DFT results

Formula  Symmetry  System  Method  Remark  Result
Zn2CdAl2Se6  P1  -  DFT-PBEsol  -  hole effective mass (harmonic mean over directions) 0.923 mₑ; Hill-averaged shear modulus GH 20.62 GPa; Hill Young's modulus EH 52.94 GPa; max. Γ phonon freq. (computed cell) 356.8 cm^-1; mixing enthalpy with respect to R3 Zn3Al2Se6 and R3 Cd3Al2Se6 1.103 meV atom⁻¹; VRH Poisson's ratio 0.284
Ba3TiSn2O9  P-3m1  -  hybrid DFT (HSE06)  -  hole effective mass (harmonic mean over directions) 1.068 mₑ; Hill-averaged shear modulus GH 106.4 GPa; Hill Young's modulus EH 263.6 GPa; C11 313.4 GPa; C12 98.17 GPa; C13 92.65 GPa
AgAlSTe  I212121, orthorhombic  -  DFT (LDA)  -  hole effective mass (harmonic mean over directions) 0.506 mₑ
Na2ScAsS4  P2/m  -  r2SCAN+D3(BJ)-ATM  -  hole effective mass (harmonic mean over directions) 0.444 mₑ
Fr2PI3Br2  Cm, monoclinic  -  r2SCAN+D3(BJ)-ATM  -  hole effective mass (harmonic mean over directions) 1.672 mₑ; mixing enthalpy with respect to I4mm Fr2PBr5 and I4mm Fr2PI5 7.735 meV atom⁻¹
RbLi2ScAs2  P-3m1, trigonal  -  AM05  -  hole effective mass (harmonic mean over directions) 0.452 mₑ
MgZnRb2F6  Fm-3m, cubic  -  DFT (r2SCAN)  doubtful  hole effective mass (harmonic mean over directions) 5.021 mₑ
CsLiMgTe2  I-4m2, tetragonal  -  DFT (LDA)  -  hole effective mass (harmonic mean over directions) 1.041 mₑ
RbCdYBr6  P312, trigonal  -  r2SCAN-L  doubtful  hole effective mass (harmonic mean over directions) 3.371 mₑ
Cs2ThSnS4  P2/m  -  HISS+SOC  doubtful  hole effective mass (harmonic mean over directions) 0.438 mₑ
Na2InAlS4  I-4, tetragonal  -  PBEsol+D3(BJ)  doubtful: it relaxed to a cell whose proportions differ from the given one's by over 8%  hole effective mass (harmonic mean over directions) 0.676 mₑ
ZnIn4Sb4S  R3m  -  hybrid DFT (HSE06)  doubtful: the gap is so narrow that the bands may be inverted  hole effective mass (harmonic mean over directions) 0.065 mₑ
CdZn3GeO6  R3m, rhombohedral  -  r2SCAN+D3(BJ)  doubtful: the gap is so narrow that the bands may be inverted  hole effective mass (harmonic mean over directions) 0.398 mₑ
AlGa3P2Sb2  C2, monoclinic  -  AK13  -  hole effective mass (harmonic mean over directions) 0.256 mₑ
CuGa2AsS2  I-4m2, tetragonal  -  DFT (r2SCAN)  -  hole effective mass (harmonic mean over directions) 0.253 mₑ
CaMgGe  F-43m  -  TPSS  doubtful  hole effective mass (harmonic mean over directions) 1.056 mₑ
LiH2I  Pmmn, orthorhombic  -  BEEF-vdW  doubtful  hole effective mass (harmonic mean over directions) 0.806 mₑ
BeZnGe2As4  I-4, tetragonal  -  r2SCAN+D3(BJ)  -  hole effective mass (harmonic mean over directions) 0.161 mₑ
BaSrHf2O6  Imm2  -  DFT (r2SCAN)  doubtful: two programs disagree under PBEsol  hole effective mass (harmonic mean over directions) 2.278 mₑ
In2GeCl2Br2  Immm, orthorhombic  -  rVV10  doubtful  hole effective mass (harmonic mean over directions) 0.823 mₑ
P3O4Br  P4/mmm, tetragonal  -  mTASK  doubtful: the gap is so narrow that the bands may be inverted  hole effective mass (harmonic mean over directions) 0.781 mₑ
strontium gallate  Pnma, orthorhombic  -  rMS-RPBEl  doubtful  hole effective mass (harmonic mean over directions) 1.379 mₑ
FrYTe2  P63/mmc, hexagonal  -  r2SCAN+SOC  -  hole effective mass (harmonic mean over directions) 0.415 mₑ
SnSiS2Se2  C2  -  DFT (r2SCAN)  -  hole effective mass (harmonic mean over directions) 0.795 mₑ
InGaAl2P2Sb2  Pm, monoclinic  -  MGGAC  -  hole effective mass (harmonic mean over directions) 0.316 mₑ
LiLuS2  R-3m  -  DFT-PBEsol  -  hole effective mass (harmonic mean over directions) 0.822 mₑ; Hill-averaged shear modulus GH 36.68 GPa; Hill Young's modulus EH 90.03 GPa; C11 129.1 GPa; C12 31.94 GPa
Mg2Cd2STe3  Cm, monoclinic  -  DFT (r2SCAN)  -  hole effective mass (harmonic mean over directions) 0.381 mₑ
MgCd2S2Se  I-4m2, tetragonal  in the unit cell of MgZn2S2Se  WC  -  hole effective mass (harmonic mean over directions) 0.386 mₑ
PbSc2GeO6  R3  -  optB88-vdW  -  hole effective mass (harmonic mean over directions) 2.662 mₑ
VIrGe  F-43m, cubic  -  DFT (LDA)  doubtful: the gap is so narrow that the bands may be inverted  hole effective mass (harmonic mean over directions) 0.863 mₑ
Ba2Sb2S5  P21/c, monoclinic  -  r2SCAN+D3(BJ)  -  hole effective mass (harmonic mean over directions) 0.867 mₑ
Mg2Zr3TiO10  Cm, monoclinic  -  DFT-PBEsol  doubtful  hole effective mass (harmonic mean over directions) 3.701 mₑ